Simulation summary

Calculations on ZnBi2 in P-3m1 with r2SCAN yield an average volume per atom of 27.5 Å3/atom.

With r2SCAN, we obtain for CaSnO3 in R-3 (+1.5% shear strain between [0001] and [1-100]) a m<sub>e</sub>* of 0.38 mₑ.

Calculations on TaBAsO in #129 with SCAN (remark: doubtful: it includes the strain energy of another functional's geometry) yield a formation enthalpy of -0.22 eV/atom.

With MACE-MPA-0 (machine-learned potential), we obtain for Mo4Fe in I4/m a bulk modulus B of 236 GPa.

Calculations on Sc4Sb3Se in Pmm2 with r2SCAN yield a density of states within about 0.2 eV of the Fermi energy of 0.400 states/eV per atom.

Calculations on Mg<sub>2</sub>ZrTaN<sub>4</sub> in #10 with r2SCAN+SOC yield a density of states within about 0.4 eV of the Fermi energy of 0.202 states/eV per atom.

With PET-OMat-S (machine-learned potential), we obtain for B<sub>4</sub>Al<sub>3</sub>NAs<sub>6</sub> in #160 a formation enthalpy of 0.18 eV/atom.

With r2SCAN, we obtain for AgGa2S3Br in Cm a bulk modulus B of 38 GPa.

With PBEsol, we obtain for PdNi<sub>6</sub>Sn<sub>4</sub> in #156 a computed E<sub>gap</sub> of 0.00 eV.

With r2SCAN+D4, we obtain for ordered SbGaSe<sub>1.5</sub>Te<sub>1.5</sub> in #10 a density of states within about 0.2 eV of the Fermi energy of 0.336 states/eV per atom.

Calculations on Hf4N5 in C2/m with MACE-MPA-0 (machine-learned potential) yield a G<sub>VRH</sub> of 120.4 GPa, a Young's modulus (Voigt–Reuss–Hill average) of 301.5 GPa, a Poisson's ratio (Hill) of 0.252, an isotropic aggregate V<sub>P</sub> of 5.660 km/s, a speed of sound (shear waves, polycrystal) of 3.259 km/s and a Debye temperature from elastic constants of 461.1 K.

Calculations on InHOSe in #11 with r2SCAN yield a calculated density of 5.111 g/cm³, a mean nearest-neighbour distance of 1.640 Å, a cell parameter a of 6.066 Å, a lattice constant b of 3.797 Å, a cell length c of 6.359 Å and an interaxial angle β in the conventional cell of 110.7 degrees.

With PET-MAD-S 1.6 (machine-learned potential), we obtain for Ti8Ir in I4/mmm (at 4 GPa) an average volume per atom of 16.0 Å3/atom.

Calculations on Mg2Pb2ZnSe5 in Imm2 with PBEsol yield an average volume per atom of 29.8 Å3/atom.

Calculations on Rb<sub>2</sub>CuNiF<sub>6</sub> in #225 with PBEsol yield a net magnetization of 0.10 Bohr magnetons per atom.

With r2SCAN, we obtain for Ni3Sn in P63/mmc (+1% uniaxial strain along [0001]) a cell parameter a of 5.236 Å, a cell length c of 4.252 Å, a calculated density of 9.697 g/cm³, a mean nearest-neighbour distance of 2.537 Å, a minimum distance from Ni to its nearest neighbors of 2.509 Å and a longest Ni–X distance (X = first-shell neighbor) of 2.727 Å. As measured, unstrained Ni3Sn (LT, P63/mmc) has a = 5.297 Å (XRD).

With PBEsol+D3, we obtain for chalcopyrite MgSiP<sub>2</sub> in #122 a m<sub>e</sub>* of 0.33 mₑ.

With PBEsol, we obtain for In<sub>4</sub>P in #164 a density of states within about 0.2 eV of the Fermi energy of 0.284 states/eV per atom.

With r2SCAN, we obtain for ordered KTa<sub>0.75</sub>Nb<sub>0.25</sub>O<sub>3</sub> in #229 (-2% biaxial strain in the (111) plane) an average volume per atom of 12.5 Å3/atom.

With PBEsol, we obtain for La<sub>2</sub>Pt<sub>8</sub>P in #38 (+0.8% uniaxial strain along [100]) a density of states within about 0.4 eV of the Fermi energy of 0.456 states/eV per atom, an energy difference ΔE with respect to the unstrained lattice of 0.780 meV per atom and a σ (uniaxial, tension positive) of 1.703 GPa.

With WC, we obtain for BaGa<sub>2</sub>GeO<sub>6</sub> in #146 (R3 order with 33% unlike pairs) a harmonic mean of the directional hole effective masses of 1.496 mₑ.

Calculations on WFeB<sub>2</sub> in #62 (-1% uniaxial strain along [001]) with PET-OMat-S (machine-learned potential) yield an average volume per atom of 9.2 Å3/atom.

Calculations on WPd<sub>12</sub> in #204 with PBEsol yield an average volume per atom of 15.1 Å3/atom.

With PET-OMat-S (machine-learned potential), we obtain for GaAl<sub>2</sub>BSb<sub>4</sub> in #44 an average volume per atom of 26.9 Å3/atom.

With MS1, we obtain for ZrMoWO<sub>8</sub> in #8 (+0.75% uniaxial strain along [010]) an average volume per atom of 17.0 Å3/atom.

With rVV10, we obtain for C<sub>10</sub>H<sub>14</sub>O<sub>4</sub>Pt in #2 (+0.5% biaxial strain in the (001) plane) a m<sub>e</sub>* of 2.96 mₑ.

Calculations on La<sub>2</sub>ScGaO<sub>6</sub> in #12 with HSE06 yield a m<sub>e</sub>* of 0.79 mₑ.

With LDA, we obtain for alpha-O in #12 (-4.5% biaxial strain in the (100) plane, other dimensions held) (remark: doubtful: the cells may differ in a second way, such as a distortion that only some of them made, so their differences needn't come from the stated change) a m<sub>e</sub>* of 2.65 mₑ.

With PBEsol, we obtain for LaTaN<sub>2</sub>O in #69 (started as C2/m) a formation enthalpy of -2.08 eV/atom.

With BEEF-vdW, we obtain for Pd<sub>6</sub>MnNiS<sub>8</sub> in #10 (+1% uniaxial strain along [100]) a net magnetization of 0.23 Bohr magnetons per atom.

With PBEsol, we obtain for CdPb2SnS4 in C2/m a speed of sound (shear waves, polycrystal) of 1.971 km/s and a Debye temperature from elastic constants of 228.9 K.

Calculations on Zr4Ti2WBi in Amm2 with PBEsol yield a formation enthalpy of 0.00 eV/atom.